{"compound": "triclinic Rb2InTiI6", "space_group": "P-1", "method": "HSE06", "theoretical energy gap [eV]": 1.7}
{"compound": "tetragonal TiZn2Ga", "space_group": "P4/mmm", "method": "r2SCAN", "number of electrons in occupied 4p states per Ga atom": 3.0, "mean energy of the filled gallium 4p states measured from the Fermi level [eV]": -3.37}